Compound	Symmetry	System	Method	Remark	Result
Zr2CoGe	P21/m	-	HISS	-	density of states within about 0.2 eV of the Fermi level 0.728 states/eV per atom
tetragonal AgBiSTe	#129	-	r²SCAN+SOC	-	density of states within about 0.2 eV of the Fermi level 0.098 states/eV per atom
orthorhombic BaMgAuGa2	#44	-	PBEsol	-	density of states within about 0.2 eV of the Fermi level 0.490 states/eV per atom
Mg3Y3AgZn2	P-62m	(10-10) surface, 19.4 Å film	OFR2	-	density of states within about 0.2 eV of the Fermi level 0.999 states/eV per atom
LaPtGe3	I4mm	-	r²SCAN	-	density of states within about 0.2 eV of the Fermi level 0.244 states/eV per atom
orthorhombic Cu2In	#63	(001) face, 6.4 Å film	BEEF-vdW	doubtful	density of states within about 0.2 eV of the Fermi level 0.505 states/eV per atom
TiV5	C2/m	(110) surface, 14.5 Å film	r²SCAN	-	density of states within about 0.2 eV of the Fermi level 1.360 states/eV per atom
tetragonal LaYAuZn	#99	(110) face, 5.1 Å film	PBEsol	doubtful	density of states within about 0.2 eV of the Fermi level 1.171 states/eV per atom
Ir8Ni3	C2/m	(100) surface, 8.1 Å film	optB88-vdW	-	density of states within about 0.2 eV of the Fermi level 1.471 states/eV per atom
CaNiAl	-	(010) slab, about 8 Å thick (on the ordered crystal's own axes), with Pt for the outermost Ni	r²SCAN	-	density of states within about 0.2 eV of the Fermi level 0.416 states/eV per atom
hexagonal WPt3	#194	-	r²SCAN	-	density of states within about 0.2 eV of the Fermi level 0.555 states/eV per atom
AgAl5	P-3m1	(10-10) surface, 9.9 Å film	r²SCAN	-	density of states within about 0.2 eV of the Fermi level 0.354 states/eV per atom
Hf4GaSnN2	P-6m2	-	r²SCAN	-	density of states within about 0.2 eV of the Fermi level 0.373 states/eV per atom
Sn2GeSi	P-3m1	-	r²SCAN	-	density of states within about 0.2 eV of the Fermi level 0.203 states/eV per atom
LiO2	Pa-3	(001) surface, 4.8 Å film	r²SCAN	-	density of states within about 0.2 eV of the Fermi level 0.878 states/eV per atom
tetragonal MgY8S4	#87	(101) face, 7.3 Å film	PBEsol	-	density of states within about 0.2 eV of the Fermi level 0.900 states/eV per atom
hexagonal Mg3Ir2PdIn3	#189	(10-10) face, 19.9 Å film	PBEsol	-	density of states within about 0.2 eV of the Fermi level 0.413 states/eV per atom
tetragonal CaY2Au3	#123	-	PBEsol	-	density of states within about 0.2 eV of the Fermi level 0.666 states/eV per atom
rhombohedral Ca4RhAg3	#166	(10-10) face, 4.4 Å film	HSE06	doubtful	density of states within about 0.2 eV of the Fermi level 0.475 states/eV per atom
monoclinic Hf2S3	#12	(010) face, 21.2 Å film	PBEsol	-	density of states within about 0.2 eV of the Fermi level 0.335 states/eV per atom
rhombohedral AuInSn2	#160	(11-20) face, 6.5 Å film	PBEsol	doubtful	density of states within about 0.2 eV of the Fermi level 0.260 states/eV per atom
tetragonal Ba3Mg2	#123	(101) face, 8.4 Å film	LDA	doubtful	density of states within about 0.2 eV of the Fermi level 1.276 states/eV per atom
rhombohedral Y4Pd2Ag	#166	(10-11) face, 8.4 Å film	BLYP	-	density of states within about 0.2 eV of the Fermi level 0.969 states/eV per atom
tetragonal Ti5AlPb2	#140	(101) face, 11.6 Å film	EV93	-	density of states within about 0.2 eV of the Fermi level 1.258 states/eV per atom
tetragonal Au8Ge	#139	-	LDA	doubtful	density of states within about 0.2 eV of the Fermi level 0.314 states/eV per atom
orthorhombic VCo5	#65	(010) face, 10.5 Å film	PBEsol+SOC	doubtful	density of states within about 0.2 eV of the Fermi level 1.246 states/eV per atom; largest spin moment on one atom 1.212 μB; largest orbital moment on one atom, in size 0.078 μB
orthorhombic LaRhIn2	#63	(001) face, 11.9 Å film	PBEsol	-	density of states within about 0.2 eV of the Fermi level 0.656 states/eV per atom
tetragonal SrCu4Sn2	#140	(101) face, 11.2 Å film	HSE06	-	density of states within about 0.2 eV of the Fermi level 0.298 states/eV per atom
tetragonal Ti5Co3Al2	#123	-	vdW-DF-C09	-	density of states within about 0.2 eV of the Fermi level 1.194 states/eV per atom; spin polarisation near the Fermi level -0.83 %; largest spin moment on one atom 0.618 μB
Nb2W3Mo4	P-3m1	(0001) surface, 16.6 Å film	HISS+SOC	-	density of states within about 0.2 eV of the Fermi level 0.426 states/eV per atom
rhombohedral Au4Zn	#166	(10-11) face, 7.5 Å film	HSE06	-	density of states within about 0.2 eV of the Fermi level 0.287 states/eV per atom
tetragonal HfPd2In	#123	-	OFR2	-	density of states within about 0.2 eV of the Fermi level 0.494 states/eV per atom; mean Fermi velocity 4.316 10⁵ m/s